DFT results

TaTiV₂Pd₁₂ (I4/mmm) was studied in DFT (PBEsol), where its magnetic moment equals 0.2 μ_B/atom.